Computed values

amorphous oxide with a metal composition of In:Ga:Zn = 1:3:2, O atom (neighbours Ga at 1.87 Å (which has 3 O), Ga at 1.88 Å (5 O), Zn at 2.26 Å (5 O), Zn at 2.37 Å (5 O); 2.94 Å from the defect) at an O vacancy holding one H (charge 0; as H on metal; the missing O was bonded to 1 In and 2 Ga; nearest metals Ga at 1.6 Å, Ga at 1.9 Å, In at 2.5 Å, Zn at 3.3 Å and In at 3.5 Å); LAK on r2SCAN geometries (remark: a learned potential made the glass; it may ionize in a larger cell; this form is never the stable one in HSE06); net s spin on the atom (in its PAW sphere) 0.008 electrons; net p spin on the atom (in its PAW sphere) 0.041 electrons
Ga2O3 in the amorphous phase, Ga atom (neighbours O at 1.78, 1.88 and 1.93 Å; nearest metal Ga at 2.97 Å; 1.7 Å from the defect) with the most spin in its sphere at an O vacancy (charge +1; the missing O was bonded to 4 Ga; nearest metals Ga at 1.7 Å, Ga at 2.1 Å, Ga at 2.2 Å, Ga at 2.3 Å and Ga at 3.3 Å); HSE06 on r2SCAN geometries (remark: a learned potential made the glass; this form is never the stable one in HSE06); net s spin on the atom (in its PAW sphere) 0.139 electrons; net p spin on the atom (in its PAW sphere) 0.126 electrons; net d spin on the atom (in its PAW sphere) 0.006 electrons
amorphous InGaZnO4, In atom (neighbours O at 2.03, 2.07, 2.09, 2.25 and 2.34 Å; nearest metal Ga at 3.22 Å; 5.47 Å from the defect) at an O vacancy holding one H (charge 0; as H on metal; the missing O was bonded to 1 Ga and 2 Zn; nearest metals Ga at 1.7 Å, Zn at 2.1 Å, In at 2.6 Å, Zn at 3.0 Å and Zn at 3.4 Å); LAK on r2SCAN geometries (remark: a learned potential made the glass; this form is never the stable one in HSE06); net s spin on the atom (in its PAW sphere) 0.004 electrons; net p spin on the atom (in its PAW sphere) 0.002 electrons; net d spin on the atom (in its PAW sphere) 0.000 electrons
a-Ga-Zn-O (cation ratio Ga:Zn = 1:5), O atom (neighbours Zn at 1.96 Å (which has 4 O), Zn at 1.98 Å (4 O), Zn at 1.98 Å (4 O), Zn at 2.13 Å (4 O); 2.45 Å from the defect) with the most spin in its sphere at interstitial H (charge 0; as H on metal; nearest metals Zn at 1.7 Å, Zn at 1.7 Å, Ga at 2.9 Å, Zn at 3.0 Å and Zn at 3.1 Å); HSE06 on r2SCAN geometries (remark: a learned potential made the glass; the structure isn't a minimum in HSE06; this form is never the stable one in HSE06); net s spin on the atom (in its PAW sphere) 0.007 electrons; net p spin on the atom (in its PAW sphere) 0.192 electrons